When ScZrFeRh (P4mm, No. 99) is calculated with DFT (r2SCAN), the modulus of rigidity is 64.5 GPa, the Young's modulus of elasticity is 167 GPa, the transverse contraction ratio is 0.30, the density is 7.45 g cm⁻³, the bulk modulus B is 137 GPa and the universal elastic anisotropy index is 0.22. In experiments on Cu3AsSe4 (I-42m), the shear modulus is 25.2 GPa (298 K, ultrasound), the Young's modulus is 70 GPa (298 K) and the density is 5.61 g/cm³. When Cu3AsSe4 (P-43m, No. 215) is calculated with DFT (r2SCAN), the modulus of rigidity is 21.6 GPa, the Young's modulus of elasticity is 58.5 GPa, the transverse contraction ratio is 0.36, the density is 5.63 g cm⁻³, the bulk modulus B is 68.6 GPa and the universal elastic anisotropy index is 0.45.